Calculated properties

GGA-PBEsol run on Ge2 Se1 Sn1 Te2 (11-20) surface in P3m1, No. 156, 6.3 Å film finished: calculated minimum direct energy gap = 0.613 eV
rVV10 run on Ge1 S2 Sn1 in Pmc21, No. 26 finished: calculated minimum direct energy gap = 1.347 eV